Simulation summary

With PBEsol, we obtain for Mo2FePt9 in P4/mmm, no. 123 (at the lattice parameters of Cr2FePt9) (remark: doubtful) an elastic constant C13 of 262.1 GPa, an elastic constant C33 of 421.6 GPa, an elastic constant C44 of 159.6 GPa, a largest spin moment on one atom of 3.192 μB, a Poisson's ratio (Hill average) of 0.329 and a longitudinal speed of sound in a polycrystal of 5.002 km/s.

Calculations on LaCdPS in R-3m, no. 166 with BEEF-vdW yield an elastic constant C13 of 35.36 GPa, an elastic constant C33 of 81.69 GPa, an elastic constant C44 of 30.44 GPa, a Poisson's ratio (Hill average) of 0.301, a longitudinal speed of sound in a polycrystal of 4.187 km/s and a transverse speed of sound in a polycrystal of 2.235 km/s.

With PBEsol, we obtain for Fe4Ir2GaSi in P-4m2 an elastic constant C13 of 209.6 GPa, an elastic constant C33 of 292.6 GPa, an elastic constant C44 of 122.3 GPa, a largest spin moment on one atom of 2.842 μB, a Poisson's ratio (Hill average) of 0.345 and a longitudinal speed of sound in a polycrystal of 5.409 km/s.

Calculations on Be2CuScTe4 in I-42m, no. 121 with PBEsol yield an elastic constant C13 of 48.12 GPa, an elastic constant C33 of 91.08 GPa, an elastic constant C44 of 16.33 GPa, a Poisson's ratio (Hill average) of 0.363, a longitudinal speed of sound in a polycrystal of 3.841 km/s and a transverse speed of sound in a polycrystal of 1.779 km/s.

Calculations on RuPt4Ni3 in I4/mmm with PBEsol yield an elastic constant C13 of 203.0 GPa, an elastic constant C33 of 349.7 GPa, an elastic constant C44 of 140.6 GPa, a largest spin moment on one atom of 0.556 μB, a Poisson's ratio (Hill average) of 0.310 and a longitudinal speed of sound in a polycrystal of 4.998 km/s.

Calculations on Rh4CoAl5 in P4/mmm with HSE06 yield an elastic constant C13 of 127.3 GPa, an elastic constant C33 of 323.2 GPa, an elastic constant C44 of 123.3 GPa, a largest spin moment on one atom of 1.375 μB, a Poisson's ratio (Hill average) of 0.249 and a longitudinal speed of sound in a polycrystal of 6.770 km/s.

With PBEsol, we obtain for RbY2TlSe4 in P-6m2, no. 187 an elastic constant C13 of 26.11 GPa, an elastic constant C33 of 74.83 GPa, an elastic constant C44 of 24.73 GPa, a Poisson's ratio (Hill average) of 0.259, a longitudinal speed of sound in a polycrystal of 3.599 km/s and a transverse speed of sound in a polycrystal of 2.052 km/s.

Calculations on AgAu3Al4O8 in R-3m, no. 166 with r²SCAN yield an elastic constant C13 of 90.28 GPa, an elastic constant C33 of 515.9 GPa, an elastic constant C44 of 32.44 GPa, a Poisson's ratio (Hill average) of 0.321, a longitudinal speed of sound in a polycrystal of 5.768 km/s and a transverse speed of sound in a polycrystal of 2.962 km/s.

Calculations on Ba3SrTi4O10 in I4/mmm, no. 139 with PBEsol yield an elastic constant C13 of 72.45 GPa, an elastic constant C33 of 163.9 GPa, an elastic constant C44 of 70.79 GPa, a largest spin moment on one atom of 0.096 μB, a Poisson's ratio (Hill average) of 0.259 and a longitudinal speed of sound in a polycrystal of 6.440 km/s.

Calculations on Mg3Co4Ga in P4/mmm, no. 123 with r²SCAN (remark: doubtful: it relaxed to a cell whose proportions differ from the given one's by over 8%) yield an elastic constant C13 of 69.60 GPa, an elastic constant C33 of 146.6 GPa, an elastic constant C44 of 97.07 GPa, a largest spin moment on one atom of 1.605 μB, a Poisson's ratio (Hill average) of 0.197 and a longitudinal speed of sound in a polycrystal of 5.722 km/s.

Calculations on IrSi in P6_3/mmc, no. 194 with PBEsol yield an elastic constant C13 of 156.4 GPa, an elastic constant C33 of 526.2 GPa, an elastic constant C44 of 136.3 GPa, a Poisson's ratio (Hill average) of 0.347, a longitudinal speed of sound in a polycrystal of 5.261 km/s and a transverse speed of sound in a polycrystal of 2.545 km/s.

With PBEsol, we obtain for HfHgGa2 in P4/mmm an elastic constant C13 of 76.66 GPa, an elastic constant C33 of 177.0 GPa, an elastic constant C44 of 42.44 GPa, a Poisson's ratio (Hill average) of 0.327, a longitudinal speed of sound in a polycrystal of 3.761 km/s and a transverse speed of sound in a polycrystal of 1.907 km/s.

Calculations on NaGaGeO4 in I-4, no. 82 with PBEsol+D3(BJ) (remark: doubtful: it relaxed to a cell whose proportions differ from the given one's by over 8%) yield an elastic constant C13 of 38.38 GPa, an elastic constant C33 of 38.91 GPa, an elastic constant C44 of 30.35 GPa, a Poisson's ratio (Hill average) of 0.290, a longitudinal speed of sound in a polycrystal of 4.354 km/s and a transverse speed of sound in a polycrystal of 2.369 km/s.

With r²SCAN, we obtain for VFe2Ni5 in I4/mmm (remark: doubtful) an elastic constant C13 of 145.1 GPa, an elastic constant C33 of 310.7 GPa, an elastic constant C44 of 138.4 GPa, a largest spin moment on one atom of 2.935 μB, a Poisson's ratio (Hill average) of 0.278 and a longitudinal speed of sound in a polycrystal of 6.258 km/s.

With PBEsol, we obtain for Y2CoPd3 in R-3m, no. 166 an elastic constant C13 of 88.61 GPa, an elastic constant C33 of 231.7 GPa, an elastic constant C44 of 40.09 GPa, a largest spin moment on one atom of 0.881 μB, a Poisson's ratio (Hill average) of 0.332 and a longitudinal speed of sound in a polycrystal of 4.738 km/s.

Calculations on NbPt2Co in P4/mmm, no. 123 with r²SCAN yield an elastic constant C13 of 197.3 GPa, an elastic constant C33 of 409.6 GPa, an elastic constant C44 of 145.5 GPa, a Poisson's ratio (Hill average) of 0.291, a longitudinal speed of sound in a polycrystal of 5.326 km/s and a transverse speed of sound in a polycrystal of 2.893 km/s.

Calculations on NiCo6Ge in P-6m2 with LDA yield an elastic constant C13 of 157.1 GPa, an elastic constant C33 of 442.1 GPa, an elastic constant C44 of 85.41 GPa, a largest spin moment on one atom of 1.351 μB, a magnetocrystalline anisotropy (positive for an easy axis) of -0.001 meV/atom and a magnetocrystalline anisotropy per volume (positive for an easy axis) of -0.019 MJ/m³.

With r²SCAN, we obtain for Mo2RhCo in P4/mmm, no. 123 an elastic constant C13 of 194.6 GPa, an elastic constant C33 of 457.3 GPa, an elastic constant C44 of 178.0 GPa, a Poisson's ratio (Hill average) of 0.288, a longitudinal speed of sound in a polycrystal of 6.583 km/s and a transverse speed of sound in a polycrystal of 3.590 km/s.

With PBEsol, we obtain for WCo4 in I4/m, no. 87 an elastic constant C13 of 221.9 GPa, an elastic constant C33 of 371.6 GPa, an elastic constant C44 of 181.3 GPa, a largest spin moment on one atom of 0.938 μB, a Poisson's ratio (Hill average) of 0.296 and a longitudinal speed of sound in a polycrystal of 5.879 km/s.

With r²SCAN, we obtain for CrCu2 in I4/mmm (remark: not the ground state; doubtful) an elastic constant C13 of 151.5 GPa, an elastic constant C33 of 271.0 GPa, an elastic constant C44 of 105.2 GPa, a Poisson's ratio (Hill average) of 0.377, a longitudinal speed of sound in a polycrystal of 5.564 km/s and a transverse speed of sound in a polycrystal of 2.473 km/s.

Calculations on CeNF in R-3m, no. 166 (at the lattice parameters of ThNF) with r²SCAN yield an elastic constant C13 of 40.93 GPa, an elastic constant C33 of 68.32 GPa, an elastic constant C44 of 56.85 GPa, a Poisson's ratio (Hill average) of 0.222, a longitudinal speed of sound in a polycrystal of 4.452 km/s and a transverse speed of sound in a polycrystal of 2.661 km/s.

Calculations on Fe6GaIn in P4/mmm, no. 123 (at the lattice parameters of Fe6GaAl) with PBEsol yield an elastic constant C13 of 212.4 GPa, an elastic constant C33 of 271.1 GPa, an elastic constant C44 of 153.2 GPa, a largest spin moment on one atom of 2.312 μB and a Poisson's ratio (Hill average) of 0.346.

With PBEsol, we obtain for Gd2Ag2In in P4/mbm an elastic constant C13 of 60.49 GPa, an elastic constant C33 of 86.29 GPa, an elastic constant C44 of 39.82 GPa, a largest spin moment on one atom of 7.042 μB, a Poisson's ratio (Hill average) of 0.322 and a longitudinal speed of sound in a polycrystal of 3.466 km/s.

Calculations on NbAu in P4/mmm, no. 123 with HSE06 yield an elastic constant C13 of 155.2 GPa, an elastic constant C33 of 296.4 GPa, an elastic constant C44 of 122.8 GPa, a Poisson's ratio (Hill average) of 0.321, a longitudinal speed of sound in a polycrystal of 4.648 km/s and a transverse speed of sound in a polycrystal of 2.389 km/s.

Calculations on LuCuO2 in P6_3/mmc, no. 194 with PBEsol yield an elastic constant C13 of 102.6 GPa, an elastic constant C33 of 318.7 GPa, an elastic constant C44 of 13.90 GPa and a Poisson's ratio (Hill average) of 0.374.

With HISS+SOC, we obtain for GaAl3P3Sb in R3m, no. 160 an elastic constant C13 of 42.82 GPa, an elastic constant C33 of 169.3 GPa, an elastic constant C44 of 44.88 GPa, a Poisson's ratio (Hill average) of 0.252, a Vickers hardness (empirical estimate) of 7.561 GPa and a longitudinal speed of sound in a polycrystal of 6.648 km/s.

Calculations on Sc2S2Se in R-3m, no. 166 with r2SCAN+D3(BJ) yield an elastic constant C13 of 13.48 GPa, an elastic constant C33 of 48.84 GPa, an elastic constant C44 of 8.91 GPa and a Poisson's ratio (Hill average) of 0.272.

With PBEsol, we obtain for PtRu in R-3m an elastic constant C13 of 186.8 GPa, an elastic constant C33 of 590.6 GPa, an elastic constant C44 of 172.3 GPa, a Poisson's ratio (Hill average) of 0.284, a longitudinal speed of sound in a polycrystal of 5.549 km/s and a transverse speed of sound in a polycrystal of 3.050 km/s.

Calculations on kesterite Cu2ZnGeS4 in I-4 with HSE12s yield an elastic constant C13 of 60.94 GPa, an elastic constant C33 of 105.7 GPa, an elastic constant C44 of 48.25 GPa, a Poisson's ratio (Hill average) of 0.297, a longitudinal speed of sound in a polycrystal of 5.300 km/s and a transverse speed of sound in a polycrystal of 2.849 km/s.

Calculations on MgSc2HfO6 in R-3, no. 148 with r²SCAN yield an elastic constant C13 of 44.52 GPa, an elastic constant C33 of 154.0 GPa, an elastic constant C44 of 47.14 GPa, a Poisson's ratio (Hill average) of 0.250, a longitudinal speed of sound in a polycrystal of 6.603 km/s and a transverse speed of sound in a polycrystal of 3.812 km/s.

With rVV10, we obtain for YBr3 in R-3, no. 148 an elastic constant C13 of 5.73 GPa, an elastic constant C33 of 23.15 GPa, an elastic constant C44 of 5.59 GPa and a Poisson's ratio (Hill average) of 0.288.

Calculations on MnFeCo4Ga2 in P4/mmm with LDA yield an elastic constant C13 of 209.5 GPa, an elastic constant C33 of 302.3 GPa, an elastic constant C44 of 159.7 GPa, a largest spin moment on one atom of 2.675 μB, a magnetocrystalline anisotropy (positive for an easy axis) of -0.005 meV/atom and a magnetocrystalline anisotropy per volume (positive for an easy axis) of -0.076 MJ/m³.